Calculated properties

GGA-PBEsol predicts that fluorite-type silicon(IV) oxide has an energy difference ΔE with respect to the P41212 phase of 1121 meV per atom.